Calculated properties

According to optB88-vdW, Ba3ZrTi2O9 in P4/mmm (+3% shear strain between [110] and [001]) has a reciprocal of the direction-averaged inverse hole effective mass of 1.253 m₀.